Within harmonic transition-state theory on rev-vdW-DF2, CH3NCH(ads) → CH3NC(ads) + H(ads) on the Ru(0001) surface (remark: this method missed its lab check on barriers) is found to have a log10 of the forward rate constant in s⁻¹ (200 °C) of 7.0, a log10 of the forward rate constant in s⁻¹ (300 °C) of 8.1, a log10 of the forward rate constant in s⁻¹ (400 °C) of 9.0 and a log10 of the backward rate constant in s⁻¹ (300 °C, per site at unit coverages) of 6.9.

the reaction Mo(PhEt)* + O* → Mo(cyclo[C(CHCH3)CHCHCHCHCH])* + OH* on Mo(110) (PhEt: ethylbenzene) was studied in harmonic transition-state theory on r2SCAN+rVV10//rev-vdW-DF2 (remark: the same calculation in rev-vdW-DF2 missed its lab check on barriers), where its log10 of the forward rate constant in s⁻¹ (200 °C, per site at unit coverages) equals 0.5, its log10 of the forward rate constant in s⁻¹ (300 °C, per site at unit coverages) equals 2.6, its log10 of the forward rate constant in s⁻¹ (400 °C, per site at unit coverages) equals 4.2 and its log10 of the backward rate constant in s⁻¹ (300 °C, per site at unit coverages) equals 7.2.

the loss of one H atom from adsorbed NH3 to the Rh(111) surface, leaving NH2* and H*, at a chlorine precoverage of 7.0 atoms per nm² (periodic surface cell of 1.01 square nanometres) was studied in harmonic transition-state theory on r2SCAN+rVV10//rev-vdW-DF2 (remark: the same calculation in rev-vdW-DF2 missed its lab check on clean surfaces' barriers; the slab's lower magnetic state isn't used), where its log10 of the forward rate constant in s⁻¹ (200 °C) equals -6.2, its log10 of the forward rate constant in s⁻¹ (300 °C) equals -2.9, its log10 of the forward rate constant in s⁻¹ (400 °C) equals -0.5, its log10 of the backward rate constant in s⁻¹ (300 °C, per site at unit coverages) equals 5.0 and its log10 of the reaction probability per collision from the gas (300 °C, if the layer doesn't block it) equals -9.4.

Within harmonic transition-state theory on rev-vdW-DF2, the dissociation of BH2N(C(CH3)(NCH3))(CH3)* into Me-amd* and BH2* on Ir(111) (Me-amd: N,N'-dimethylacetamidinate) (remark: this method missed its lab check on barriers; a bond is so stretched that an adsorbate may be little more than its pieces; only an estimate, as no saddle converged; further bonds break past the saddle) is found to have a log10 of the forward rate constant in s⁻¹ (200 °C) of 5.5, a log10 of the forward rate constant in s⁻¹ (300 °C) of 7.0 and a log10 of the forward rate constant in s⁻¹ (400 °C) of 8.0.